formula & space group & functional & result \\
\hline
WMnFeGa & F-43m & r²SCAN & log moment slope with log volume 1.71; hydrostatic bulk modulus 169 GPa \\
NiRuSbO6 & P-31c, #163 & r2SCAN+U & nearest neighbours (Ru–O) 1.95 Å; nearest neighbours (Sb–O) 1.99 Å; nearest neighbours (Ni–O) 2.12 Å \\
Cs2ReO3Cl3 & Pnma, #62 & r2SCAN+rVV10 & electrons per atom (filled shells, Cs 5p) 6.0; band centre from the valence band top (filled shells, Cs 5p) -6.02 eV; electrons per atom (filled shells, Re 5d) 4.0; band centre from the valence band top (filled shells, Re 5d) -4.85 eV; electrons per atom (filled shells, O 2p) 4.6; band centre from the valence band top (filled shells, O 2p) -3.06 eV \\
Au2InGa & C2/m, #12 & r²SCAN & electrons per atom (filled shells, Ga 4s) 1.5; band centre from the Fermi level (filled shells, Ga 4s) -6.00 eV; electrons per atom (filled shells, Ga 4p) 2.0; band centre from the Fermi level (filled shells, Ga 4p) -4.05 eV \\